Crystal & Symmetry & Case & Functional & Remark & Result \\
\hline
wurtzite aluminium nitride & #186 & Zn–vacancy complex ($\mathrm{Zn_{Al}}$–$\mathrm{V_{N}}$), charge +1, spin 1/2, about Cs symmetry, nucleus: Al with 4 N at 1.87 to 1.92 Å, 2.99 Å from the atom with the most spin, mean of 2 alike & r2SCAN on HSE06 geometries & the sign means little, as η is near 1 & ²⁷Al C$_{Q}$ -3.09 MHz \\
corundum (aluminum(III) oxide) & - & Ga–vacancy complex ($\mathrm{Ga_{Al}}$–$\mathrm{V_{Al}}$), charge -1, spin 1, about C1 symmetry, nucleus: Al with 6 O at 1.83 to 1.96 Å, 1.87 Å from the atom with the most spin & DFT-HSE06 & - & ²⁷Al C$_{Q}$ -2.01 MHz; η$_{Q}$ 0.50; ∫(ρ↑ − ρ↓) dV over the atom's Voronoi cell -0.007 electrons; s contribution to the site's PAW-sphere spin magnetisation -0.003 electrons; p contribution to the site's PAW-sphere spin magnetisation -0.005 electrons; d-orbital spin population in the atom's PAW sphere -0.001 electrons \\